First-principles data

RbMnP (space group P4/nmm), V$_{\mathrm{Mn}}$[0], 24-atom host supercell by HSEsol → electronic DOS in a window of about ±0.4 eV centered on the Fermi energy 0.341 states/eV per atom, spin polarisation near the Fermi level 24.47 %
La$_3$PdAl$_3$Si$_2$ (space group P31m), Si$_{\mathrm{Al}}$[0], 27-atom host supercell by PBEsol → electronic DOS in a window of about ±0.4 eV centered on the Fermi energy 0.465 states/eV per atom
HfAuAg (space group P4/nmm), neutral Ag-on-Au antisite, 24-atom cell by vdW-DF-cx → electronic DOS in a window of about ±0.4 eV centered on the Fermi energy 0.403 states/eV per atom
Mg$_3$La$_4$ (space group Cmmm) by rMS-RPBEl → electronic DOS in a window of about ±0.4 eV centered on the Fermi energy 1.434 states/eV per atom
Sc$_2$CoSiGe (space group C2/m), Hf$_{\mathrm{Sc}}$ (6-fold site), 1 out of 12 by HISS → electronic DOS in a window of about ±0.4 eV centered on the Fermi energy 0.376 states/eV per atom
TiVPt$_3$Si$_5$ (space group P3m1), Fe$_{\mathrm{Pt}}$ (site 3 of 3), 1 out of 9 by OFR2 → electronic DOS in a window of about ±0.4 eV centered on the Fermi energy 0.501 states/eV per atom
Pd$_4$Cu (space group I4/mmm), Ag$_{\mathrm{Cu}}$, 1 out of 5 by PBEsol → electronic DOS in a window of about ±0.4 eV centered on the Fermi energy 1.460 states/eV per atom
TiS (space group P63/mmc), Gd substituting for Ti, 1 in 18 by PBEsol+SOC → electronic DOS in a window of about ±0.4 eV centered on the Fermi energy 0.611 states/eV per atom, net spin magnetisation per cell 6.995 Bohr magnetons, largest local magnetic moment (spin contribution) 6.717 Bohr magnetons, maximum magnitude of the site-projected orbital moment 0.022 Bohr magnetons
TiCoNi$_2$Al$_4$ (space group P4/mmm), H$_{\mathrm{i}}$[0], 32-atom host supercell by HSE06 → electronic DOS in a window of about ±0.4 eV centered on the Fermi energy 0.320 states/eV per atom
DyAgCu4 (space group F-43m) by PBEsol (remark: doubtful) → electronic DOS in a window of about ±0.4 eV centered on the Fermi energy 1.194 states/eV per atom, spin polarisation near the Fermi level -60.34 %
Ti$_4$C$_3$Sb (space group P6$_3$/mmc), P$_{\mathrm{C}}$ (site 1 of 2), 16.7% P substitution by r²SCAN → electronic DOS in a window of about ±0.4 eV centered on the Fermi energy 0.428 states/eV per atom
Hf$_3$Ta$_4$NbC$_8$ (space group P2/m), P$_{\mathrm{C}}$ (next to 3 Hf, 1 Nb and 2 Ta), 1 out of 16 by HSE06 → electronic DOS in a window of about ±0.4 eV centered on the Fermi energy 0.240 states/eV per atom
SnInO4 (space group I-4m2), Pb substituting for Sn, 1 in 5 by r²SCAN → electronic DOS in a window of about ±0.4 eV centered on the Fermi energy 1.048 states/eV per atom
Ca$_2$Rh$_3$Al (space group R-3m) by rev-vdW-DF2 → electronic DOS in a window of about ±0.4 eV centered on the Fermi energy 0.672 states/eV per atom
MnZnGa2 (space group P4/mmm), Fe substituting for Mn, 1 in 8 by BEEF-vdW → electronic DOS in a window of about ±0.4 eV centered on the Fermi energy 0.366 states/eV per atom, spin polarisation near the Fermi level 10.53 %, net spin magnetisation per cell 0.449 Bohr magnetons, largest local magnetic moment (spin contribution) 2.995 Bohr magnetons
CuAg$_2$O (space group C2/m) by r²SCAN → electronic DOS in a window of about ±0.4 eV centered on the Fermi energy 0.276 states/eV per atom, energy of mixing ΔE$_{mix}$ (reference states: Ag$_3$O and Cu$_3$O, both in space group P-31m) 11.96 meV per atom